First-principles data

| formula | symmetry | functional | remark | E − E(P-6m2) [meV/atom] |
|---|---|---|---|---|
| ZrSe | #63 | RPA@r²SCAN | doubtful: it includes the strain energy of another functional's geometry | 88.41 |
| HfTe | #109 | optB88-vdW | - | 26.43 |